DFT results

Q: What does PBEsol give for a neutral F vacancy in Cs2LiGaF6 (#164) (30-atom cell)?
A: The calculated widest gap near the Fermi level is 3.985 eV and the calculated gap between filled and empty levels is 0.788 eV.

Q: What does PBE give for cubic silver oxide (#224)?
A: The bulk modulus is 70 GPa.

Q: What does BLYP give for CrMnSb2 (#58) (remark: doubtful: the average over energy may be far from the value at the Fermi level itself, and can even change the other way)?
A: The spin polarisation near the Fermi level is -14.90 %.

Task: estimate the PBEsol result for a film with its surfaces parallel to the (001) planes of manganese diselenide (MnSe2) (about 9 Å thick) (remark: not the ground state).
Answer: lattice constant a 5.795 Å, lattice constant b 5.795 Å, mean distance to the nearest neighbour 2.363 Å and height between the outermost atoms 7.650 Å

Task: estimate the PBE+D3(BJ) result for a sheet of HfPtS4 (P2/m) (2 layers) (remark: doubtful: the cells may differ in a second way, such as a distortion that only some of them made, so their differences needn't come from the stated change).
Answer: electron effective mass 0.46 m_e

Q: What does LDA give for a neutral Ga vacancy (site 1 of 3) in InGa3Al2N6 (#8) (36-atom cell, from the pure elements)?
A: The formation energy is 8.03 eV.

Task: estimate the PBEsol result for V2HfSi (#225) (remark: doubtful).
Answer: lattice constant a 6.110 Å

Task: estimate the PBE result for the (110) facet of half-Heusler MnPtSb (8.8 Å film).
Answer: mean distance to the nearest neighbour 2.625 Å, distance between the film's outermost nuclei 6.998 Å and shortest distance between two atoms 2.529 Å